According to r2SCAN+rVV10, adsorbed PF3 on bare Cu(111) (adsorbed as the whole molecule, 1.14 per square nanometre) has a shortest bond from adsorbate P to surface Cu of 2.14 Å and a largest change in P-F bond length on adsorption of -0.013 Å.